First-principles data

Calculations on a C atom (bonded to 3 F and C) of intact adsorbed CF3COOH on p(2×2) asymmetric-dimer reconstruction of clean Si(100) (surface coverage 0.85 nm⁻²) with r2SCAN+rVV10 (remark: at best metastable, as a reacted form is lower) yield a bond length C-F of 1.34 Å, a bond length C-C of 1.53 Å and a height above the adsorbate-free surface's top heavy atom of 2.5 Å.
Calculations on a C atom (bonded to F, and to 3 Rh of the surface) of intact adsorbed CF on bare Rh(111) slab (surface coverage 1.01 nm⁻²) with r2SCAN+rVV10 yield a bond length C-F of 1.32 Å, a shortest bond length C-Rh (to the surface) of 1.96 Å, a longest bond length C-Rh (to the surface) of 1.97 Å and a height above the adsorbate-free surface's top heavy atom of 1.2 Å.